Calculated properties

Within r2SCAN, V_O–N complex near the a-Al₂O₃/a-InGaZnO₄ interface (1.2 Å deep in a-Al₂O₃, measured from interface 1) (remark: one site in one model; the glass itself may hold the carrier; includes a wider rearrangement of the stack; the same calculation in HSE06 missed its lab check) is found to have a +2/0 trap level above the valence band edge of amorphous InGaZnO₄ of 0.90 eV. an O vacancy near the interface of amorphous SiO2 on amorphous InGaZnO4 (6.3 Å into the amorphous InGaZnO4 from interface 2) was studied in r2SCAN (remark: one site in one model; one charge is only metastable; the glass itself may hold the carrier; an unsure charge correction; a lower structure may be missing; the same calculation in HSE06 missed its lab check), where its +2/0 trap level above the valence band edge of amorphous InGaZnO₄ equals 2.16 eV.